Task: estimate the r2SCAN result for As substituting for Si (next to 1 C) in CSi3 [P3m1] (1 in 27).
Answer: substitutional energy 0.89 eV

Q: What does PBE give for tetragonal BaSrBi5Sb [P4/mmm] (remark: doubtful: the cell and its end members may not have kept one structure)?
A: The mixing enthalpy with respect to P4/mmm BaSrBi6 and P4/mmm BaSrSb6 is -4.252 meV/atom.

Task: estimate the PBE result for a film, in (0001) orientation, of Al (aluminum) (thickness ~12 Å, Fe replacing the outermost Al atoms).
Answer: work function 4.78 eV

Q: What does HSEsol give for the neutral H interstitial (H_i) in wurtzite aluminum nitride [P6_3mc] (36-atom simulation cell)?
A: The theoretical largest spacing between adjacent energy levels near the Fermi level is 1.629 eV, the theoretical energy separation between the highest filled and lowest empty states is 1.393 eV, the total spin magnetic moment of the cell is 1 Bohr magnetons and the largest single-site spin moment (m_max) is 0.472 Bohr magnetons.
When undoped AlN (P63mc) is measured, the band gap is 6.23 eV (300 K).

Q: What does PBE+D3(BJ) give for a (010)-oriented monoclinic ordered Cd0.6Hg0.2Zn0.2Te surface [Cm] (6.8 Å thick layer)?
A: The CBM depth below vacuum is 3.65 eV.

Task: estimate the HSE06@PBE result for the (0001) surface of SiSn [P-6m2] (20.9 Å film, hydrogen-capped).
Answer: theoretical E_g (direct) 0.738 eV

Task: estimate the PBEsol result for the (100) surface of orthorhombic OsB2 [Pmmn] (8.6 Å film).
Answer: density of states N(E) averaged over approximately E_F ± 0.2 eV 0.246 states/eV per atom

Q: What does PET-OMat-S (machine-learned potential) give for TaW5 [P2/m]?
A: The ΔE_f is -0.05 eV atom⁻¹.